First-principles data

| Formula | Theory | Result |
|---|---|---|
| I-42d CuInSe2(103) on I-42d CuAlSe2(103), fit 2 | r2SCAN+rVV10 | interface separation work (W$_{sep}$) 1.55 J/m2; closest atomic contact across the interface 2.38 Å; interface dipole barrier -0.50 eV |
| Nb$_3$Rh–AlGaAs$_2$(110) interface | DFT-r2SCAN | interfacial energy per unit area (γ$_{int}$) 0.75 J/m2 |